LDA on r2SCAN+rVV10 geometries gives wurtzite GaN with Be replacing Ga at the 180° domain wall on (21-30) (IDB* inversion domain boundary, kinks every 2½ unit cells, wall step by motion of these kinks, defect charge -1, 1 defect per 87 Å² of wall) (remark: not checked against measurements; uncorrected for its images' field, which can attract the wall) a binding energy to the wall (positive if they attract) of 0.135 eV and a size of its energy difference between the two domains of 0.000 eV.
r2SCAN on r2SCAN+rVV10 geometries gives a vacancy of O at the head-to-tail 90° domain wall on (011) in polar orthorhombic (Pca21) HfO2 (a twin that exchanges b and c, by the operation (a,c,b), charge 0, defect at (0.25, 0.75, 0.25) of the non-polar parent's cell, O site 3-fold in one domain and 4-fold in the other, one defect per 74 Å² of wall) (remark: not checked against measurements; the wall slides freely from some places) a binding energy to the wall (positive if they attract) of 0.240 eV.
LDA on r2SCAN+rVV10 geometries predicts that a vacancy of Al at the 180° domain wall on (21-30) in wurtzite AlN (an IDB* with a kink every 2½ cells, whose step moves those kinks, charge -3, one defect per 123 Å² of wall) (remark: not checked against measurements; the wall is held partway through a step, so it depends on the defects' spacing; uncorrected for its images' field, which can attract the wall) has a binding energy to the wall (positive if they attract) of 0.794 eV.
r2SCAN on r2SCAN+rVV10 geometries predicts that Ti in place of Al at the 180° domain wall on (10-10) in wurtzite AlN (the zigzag inversion boundary IDB*, charge +1, one defect per 185 Å² of wall) (remark: not checked against measurements; uncorrected for its images' field, which can attract the wall) has a binding energy to the wall (positive if they attract) of 0.061 eV and a size of its energy difference between the two domains of 0.000 eV.
r2SCAN on r2SCAN+rVV10 geometries gives Cd in place of Zn at the 180° domain wall on (21-30) in wurtzite ZnO (an IDB* with a kink every 2½ cells, whose step moves those kinks, charge 0, one defect per 89 Å² of wall) (remark: not checked against measurements) a binding energy to the wall (positive if they attract) of 0.030 eV and a size of its energy difference between the two domains of 0.000 eV.